{"compound": "ZnBe3O4", "space_group": "I-42m, no. 121", "method": "the RPA on the rivals' mixture (on r2SCAN's orbitals)", "RPA energy relative to competing phases [meV per atom]": 90}
{"compound": "Ta2N3F", "space_group": "C2/m, no. 12", "method": "the RPA on the rivals' mixture (on r2SCAN's orbitals)", "RPA energy relative to competing phases [meV per atom]": 43}